Calculated properties

formula, space group, case, theory, shortest O-Zr interatomic distance [angstrom], O–vacancy distance (vacancy on the nearest ideal N site) [angstrom]
zirconium mononitride (ZrN), No. 225, "V_N–O complex, O coordinated by 6 Zr", r2SCAN meta-GGA, 2.37, 0.00